{"compound": "TaTiScO6", "space_group": "P21/c, No. 14", "method": "r2SCAN", "density [g/cm³]": 6.09, "energy above competing phases [meV/atom]": 8, "cohesive energy [eV/atom]": 7.17}
{"compound": "CdSb8As", "space_group": "Cm, No. 8", "system": "no spin", "method": "r²SCAN+rVV10", "density [g/cm³]": 6.62, "cohesive energy [eV/atom]": 2.64, "states at Fermi level [per eV per atom]": 0.276}